First-principles data

At the PBEsol level, the band of the symmetric Ir-C stretch of CH bonded to two C and Ir (one mode per cell) at the reacting site after the step O-H* + Ir(MeCp)(chd) → O-Ir(chd)* + MeCpH (chd = 1,3-cyclohexadiene) on α-cristobalite SiO₂(101) surface with 4.9 single silanol groups per nm² (1.6 nm² surface cell) (remark: not checked against measurements; the product may have lower forms) shows an infrared intensity I⊥ (per cell, field perpendicular to the surface plane) of 2.0 km/mol.